Computed values

At the PBEsol level, cubic CaZnMn₄Se₈ (space group #216) (remark: not the ground state; doubtful: the cell and its end members may not have kept one structure) shows an energy of mixing from ZnMn2Se4 and CaMn2Se4 in the Fd-3m structure of 24.92 meV/atom.